DFT results

Q: What does DFT-PBEsol give for ordered Na0.25Li1.75O (Cm) (under biaxial strain of +1% in the (010) plane, other dimensions fixed)?
A: The energy relative to the unstrained cell is 0.709 meV/atom and the mean in-plane stress, positive in tension is 1.516 GPa.